Simulation summary

r2SCAN+SOC run on Fe6Ga2N (Fm-3m) finished: net spin moment = 1.65 μB/atom
r2SCAN+SOC run on vanadium(IV) sulfide (VS2) (P-6m2, no. 187) finished: net spin moment = 0.32 μB/atom
rMS-RPBEl run on ZrTiMoO6 (Cm) finished: net spin moment = 0.22 μB/atom
rev-vdW-DF2 run on MoV2Se6 (P-6m2, no. 187) finished: net spin moment = 0.19 μB/atom
PBEsol+SOC run on Mg3CuO4 (R-3m, no. 166) finished: net spin moment = 0.12 μB/atom
r²SCAN run on Gd2Ni2In (P4/mbm) finished: net spin moment = 2.91 μB/atom
GGA-PBEsol run on Ga2Co4TaMg (P4/mmm, no. 123), +2.25% axial strain along [110] at fixed cross-section finished: net spin moment = 0.14 μB/atom
sX-LDA run on Sn2FeBa3O9 (P-3m1, no. 164) finished: net spin moment = 0.27 μB/atom
HSE run on CoCaS2O8 (C2/m, no. 12), ε_[100] = -1%, uniaxial finished: net spin moment = 0.25 μB/atom
optB86b-vdW+U+SOC run on GdOCl (P4/nmm), +3% uniaxial strain along [001] finished: net spin moment = 2.32 μB/atom
HSEsol run on TlTmTe2 (R-3m, no. 166) (remark: not the ground state) finished: net spin moment = 0.50 μB/atom
GGA-PBEsol run on NiPdFeV (P2/m, no. 10), using the MnFePdNi cell parameters finished: net spin moment = 0.61 μB/atom
WC run on MnPdSb4 (P2/m), spins up-up-down-down finished: net spin moment = 0.00 μB/atom
SCAN+rVV10 run on Ta2VScO8 (P2, no. 3), +3% biaxial strain parallel to (001), zero out-of-plane strain finished: net spin moment = 0.17 μB/atom
r²SCAN run on CrAsSe (Pca2_1, no. 29), moments aligned ↑↑↓↓ finished: net spin moment = 0.00 μB/atom
r²SCAN run on Pd14PtFe (Amm2, no. 38) finished: net spin moment = 0.58 μB/atom
HSE run on RhMnNi2Se8 (C2/m), at 1 GPa (remark: not the ground state) finished: net spin moment = 0.24 μB/atom
GGA-PBEsol run on NiRh2Lu (P4/mmm, no. 123), using the LuPt2Ni cell parameters finished: net spin moment = 0.00 μB/atom
mBEEF run on NiPtF2 (R-3m, no. 166) finished: net spin moment = 0.50 μB/atom
GGA-PBEsol run on CoIr9Ru2 (P4/mmm, no. 123), ε_biax = +2.4% in the (001) plane (remark: doubtful) finished: net spin moment = 0.06 μB/atom
GGA-PBEsol run on InPd4Co (Cmmm, no. 65), using the AuPd4In cell parameters finished: net spin moment = 0.39 μB/atom
HSE run on Fe2CrScC (P4/mmm, no. 123) finished: net spin moment = 1.23 μB/atom
MVS run on TaCr3Ag2S8 (R-3m, no. 166), ferromagnetic alignment finished: net spin moment = 0.64 μB/atom
mBEEF run on GaMnCuS3 (P1, no. 1), ferromagnetic alignment finished: net spin moment = 0.83 μB/atom